DFT results

[SevenNet-0 (machine-learned potential)] KLiO₆Ta₂ (R32), pressure: 2 GPa: volume = 12 Å³ per atom
[SevenNet-l3i5 (machine-learned potential)] F₆NbZr (Fm3̄m), ε_biax = -1% in the (111) plane: volume = 19 Å³ per atom
[PBE+D3(BJ)] Bi₃SbTe₆ (R3m): volume = 33 Å³ per atom
[PET-OMAD-S+D3(BJ) (machine-learned potential)] GaInSb₂ (F4̄3m): volume = 30 Å³ per atom